Simulation summary

* GdCuO2 (space group P63/mmc), at 4.5 GPa: rigid-ion Morse (force field) (remark: doubtful: it relaxed to a cell whose proportions differ from the given one's by over 8%) volume 15.1 A^3/atom
* CaY2Te3 (space group P-3m1): r2SCAN+rVV10 volume 29.8 A^3/atom
* ZrSnPtS6 (space group P3m1): rev-vdW-DF2 volume 21.2 A^3/atom
* LaCu2InO4 (space group P-3m1): LDA volume 15.7 A^3/atom